Computed values

| Crystal | Case | Theory | Remark | net Ru gain per ALD cycle at a substrate temperature of 300 °C [atoms/nm²] |
|---|---|---|---|---|
| Ru growth on Ru(10-11) by thermal ALD with Ru(acac)2(CO)2 as the precursor and O3 followed by H2 as co-reactants | doses: 10 Pa for 2 s then 100 Pa for 10 s then 100 Pa for 10 s, with 5 s purges, acac: acetylacetonate | a mean-field microkinetic model on RPBE//rev-vdW-DF2 (worse than guessing on published processes) | this model missed its lab check; the precursor already loosens a ligand as it lands; the model has no sink for the precursor's carbon, so any that stays limits growth; saturation is unsure, as dense layers rebuild the surface; etching; that may be false, as this functional puts deposition too far uphill | -0.19 |